Calculated properties

With r2SCAN+rVV10, we obtain for a surface Hf atom (bonded to 4 O, and to N of the adsorbate; 1.0 Å below the adsorbate-free surface's top heavy atom) beside reacted SiH(NMe2)3 (split into C4H13N2Si (on Hf and O) and C2H6N (on Hf)) on clean monoclinic HfO2(001) surface (areal coverage of 0.95 per square nanometer) (remark: the surface is metastable, as it has a lower form; other products may be lower) a shortest bond length Hf-O of 1.99 Å, a longest bond length Hf-O of 2.26 Å and a bond length Hf-N (to the adsorbate) of 2.03 Å.